First-principles data

Calculations on a (110) slab in vacuum with 10 cation layers cleaved from bulk rock-salt MgO (space group Fm-3m) (clean surface) with r2SCAN+rVV10 (remark: not checked against measurements) yield a surface stress along the 2.96 Å cell edge (tensile positive) of -4.73 N/m, a surface stress component perpendicular to the 2.96 Å axis (positive in tension) of 6.98 N/m and a magnitude of the surface stress f_xy (x along the 2.96 Å cell edge) of 0.00 N/m.